When an isolated sheet of Zr₂TiSe₆ (P3̄1m) (1L) is calculated with r²SCAN+D3(BJ), the cleaving energy is 0.37 J m-2.
When a sheet of SnAt2 (P63mc) (3 layers) is calculated with r²SCAN+rVV10, the cleaving energy is 0.24 J m-2.
When an isolated sheet of CuRuBr₆ (C2/m) (2L) is calculated with rVV10, the cleaving energy is 0.39 J m-2.
When a sheet of Mg2SeI2 (P-3m1) (3 layers) is calculated with optB86b-vdW, the cleaving energy is 0.27 J m-2.
We ran PET-OMat-S+D3(BJ) (machine-learned potential) on an isolated sheet of GaSF (Pnnm) (4L) and found that its cleaving energy is 0.36 J m-2.
When an isolated sheet of Ti₂PdS₆ (P1̄) (1L) is calculated with r²SCAN+D3(BJ), the cleaving energy is 0.43 J m-2.
When a sheet of Sn2PtS5Se (Cm) (1 layer) is calculated with r²SCAN+D3(BJ), the cleaving energy is 0.32 J m-2.
We ran r²SCAN+rVV10 on a sheet of GeSbTe3 (R3m) (2 layers) and found that its cleaving energy is 0.38 J m-2.
When an isolated sheet of BiInTe₃ (P2₁/m) (2L) is calculated with HSE06+D3, the cleaving energy is 0.15 J m-2.
We ran HSE06+D3 on a sheet of GaS2 (P-1) (3 layers) and found that its cleaving energy is 0.21 J m-2.
When an isolated sheet of SbTeBr (P3m1) (2L) is calculated with rVV10, the cleaving energy is 0.44 J m-2.
When an isolated sheet of CoFCl (P2₁/m) (1L) is calculated with r²SCAN+rVV10, the cleaving energy is 0.20 J m-2.
When a sheet of Bi2Te3 (Pnma) (2 layers) is calculated with r²SCAN+D3(BJ), the cleaving energy is 0.40 J m-2.
We ran rVV10 on an isolated sheet of SnZrBr₆ (C2/m) (2L) and found that its cleaving energy is 0.27 J m-2.
When an isolated sheet of HfZr₂S₃Se₃ (R3) (3L) is calculated with PET-OMAD-S+D3(BJ) (machine-learned potential), the cleaving energy is 0.75 J m-2.
We ran r²SCAN+D3(BJ) on an isolated sheet of ordered Hf₀.₅Ti₀.₅SeTe (Cm) (2L) and found that its cleaving energy is 0.39 J m-2.